Calculated properties

With r2SCAN+SOC, we obtain for IrRuLa$_{4}$ (space group Cmmm, orthorhombic) a mean density of states in a window of roughly ±0.2 eV centred on E$_{F}$ of 0.643 states/eV per atom.
With PBEsol, we obtain for the CoMnGe(10-10) surface (space group P-62m, hexagonal) (15.8-Å-thick slab) a mean density of states in a window of roughly ±0.2 eV centred on E$_{F}$ of 0.633 states/eV per atom, a spin polarisation of the electronic states near the Fermi level of -27.99 % and a highest spin magnetic moment among all atomic sites of 3.415 μ_B.
Calculations on the (001) surface of Au4Cu4Ge (space group I4/mmm) (7.5 Å film) with rev-vdW-DF2 (remark: doubtful) yield a mean density of states in a window of roughly ±0.2 eV centred on E$_{F}$ of 0.341 states/eV per atom.
Calculations on Nb4ZnSnC2 (space group P-6m2) with HSE06 yield a mean density of states in a window of roughly ±0.2 eV centred on E$_{F}$ of 0.422 states/eV per atom.
Calculations on the Pd$_{6}$BBi$_{2}$(111) surface (space group Fm-3m, cubic) (19.3-Å-thick slab) with r2SCAN yield a mean density of states in a window of roughly ±0.2 eV centred on E$_{F}$ of 0.501 states/eV per atom.
Calculations on the (11-20) surface of Al (space group R-3m) (11.4 Å film) with HISS (remark: doubtful) yield a mean density of states in a window of roughly ±0.2 eV centred on E$_{F}$ of 0.318 states/eV per atom.
With r2SCAN, we obtain for NbFeGe$_{2}$ (space group P4/nmm, tetragonal) a mean density of states in a window of roughly ±0.2 eV centred on E$_{F}$ of 0.370 states/eV per atom, a spin polarisation of the electronic states near the Fermi level of -27.36 %, a G$_{VRH}$ of 86.19 GPa, a polycrystalline Young's modulus (Hill) of 218.2 GPa, an elastic modulus C$_{11}$ of 245.4 GPa and an elastic modulus C$_{12}$ of 142.3 GPa.
With HSE06, we obtain for a (110) thin film of Zn$_{4}$ScLa$_{5}$ (thickness ≈ 8 Å, Cu substituted for the outermost Zn) a mean density of states in a window of roughly ±0.2 eV centred on E$_{F}$ of 0.869 states/eV per atom.
With SCAN+rVV10, we obtain for the Rh$_{2}$Cr(0001) surface (space group P6$_{3}$/mmc, hexagonal) (12.7-Å-thick slab) a mean density of states in a window of roughly ±0.2 eV centred on E$_{F}$ of 0.716 states/eV per atom.
With HSE06, we obtain for the Rh$_{3}$Ir(100) surface (space group I4/mmm, tetragonal) (7.6-Å-thick slab) a mean density of states in a window of roughly ±0.2 eV centred on E$_{F}$ of 1.351 states/eV per atom.
Calculations on ZnAu$_{2}$PtSc$_{4}$ (space group R-3m, rhombohedral) with PBEsol yield a mean density of states in a window of roughly ±0.2 eV centred on E$_{F}$ of 0.689 states/eV per atom, a G$_{VRH}$ of 41.26 GPa, a polycrystalline Young's modulus (Hill) of 110.4 GPa, an elastic modulus C$_{11}$ of 180.0 GPa, an elastic modulus C$_{12}$ of 90.84 GPa and an elastic modulus C$_{13}$ of 72.42 GPa.
With WC, we obtain for the AlPd$_{2}$(100) surface (space group Pnma, orthorhombic) (5.4-Å-thick slab) a mean density of states in a window of roughly ±0.2 eV centred on E$_{F}$ of 0.481 states/eV per atom.
With HISS, we obtain for CaSr$_{8}$ (space group I4/mmm, tetragonal) a mean density of states in a window of roughly ±0.2 eV centred on E$_{F}$ of 1.074 states/eV per atom.
With PBEsol, we obtain for Ag3Cu2 (space group I4/mmm) a mean density of states in a window of roughly ±0.2 eV centred on E$_{F}$ of 0.286 states/eV per atom, a G$_{VRH}$ of 38.61 GPa, a polycrystalline Young's modulus (Hill) of 105.7 GPa, an elastic modulus C$_{11}$ of 189.6 GPa, an elastic modulus C$_{12}$ of 89.55 GPa and an elastic modulus C$_{13}$ of 124.2 GPa.
Calculations on the (110) surface of TiNi2Ga (space group P4/mmm) (8.5 Å film) with PBEsol yield a mean density of states in a window of roughly ±0.2 eV centred on E$_{F}$ of 0.790 states/eV per atom.
With r2SCAN, we obtain for the (100) surface of La2Fe2O3S2 (space group I4/mmm) (7.9 Å film) a mean density of states in a window of roughly ±0.2 eV centred on E$_{F}$ of 0.145 states/eV per atom, a spin polarisation of the electronic states near the Fermi level of -100 % and a highest spin magnetic moment among all atomic sites of 3.582 μ_B.